Formula & Space group & Functional & Remark & Formation energy [eV atom⁻¹] \\
\hline
AlGa$_3$Sb$_4$ & P$\bar{4}$3m & PET-OMAD-S (machine-learned potential) & - & -0.12 \\
W$_2$Al$_2$BC & Amm2 & DFT (PBEsol) & - & 0.15 \\
Co$_2$PCl & P3m1 & PET-OMat-S (machine-learned potential) & - & -0.12 \\
InAg$_7$O$_4$ & R$\bar{3}$m & DFT (PBEsol) & - & -0.15 \\
Ag$_2$PbTiO$_4$ & I$\bar{4}$m2 & DFT (PBE) & - & -1.19 \\
Zr$_3$C$_2$ & P6$_3$/mmc & AM05 & doubtful: it includes the strain energy of another functional's geometry & -0.74 \\
beta-W-type Nb$_3$In & - & PET-OMAD-S (machine-learned potential) & - & -0.01 \\
ZnCd2F2Br4 & P4/mmm & PET-MAD-S 1.6 (machine-learned potential) & - & -1.45 \\
VCo2Si & Fm-3m & SevenNet-l3i5 (machine-learned potential) & - & -0.46 \\
Mg$_5$Co$_9$As$_7$ & P$\bar{6}$ & DFT (PBEsol) & - & -0.37 \\
post-perovskite CaPtO$_3$ & - & DFT (PBEsol) & - & -1.68 \\
Ta$_2$W$_3$ & C2/m & PET-OMat-S (machine-learned potential) & - & -0.07 \\
SnGe$_3$O$_8$ & C2 & DFT (PBEsol) & - & -1.62 \\
HfTa$_3$Se$_8$ & I$\bar{4}$2m & MACE-MPA-0 (machine-learned potential) & - & -0.50 \\
Sn$_2$MgO$_3$ & P4/nmm & rev-vdW-DF2 & - & -1.79 \\
LaScAl2O6 & Fm-3m & r2SCAN meta-GGA & doubtful: it includes the strain energy of another functional's geometry & -3.42 \\